When an O atom (bonded to 2 Ga and 1 Zn; 3.29 Å from the defect) at an O vacancy (charge 0; the missing O was bonded to 1 Ga and 2 Zn; nearest metals Ga at 1.6 Å, Zn at 1.7 Å, Zn at 2.4 Å, Zn at 2.8 Å and Zn at 2.8 Å) in amorphous Ga-Zn oxide (Ga:Zn = 1:5) is calculated with HSE06 on r²SCAN geometries (remark: such values missed their lab check; a learned potential made the glass), the ¹⁷O quadrupole coupling C_Q (eQV_zz/h) is 5.03 MHz.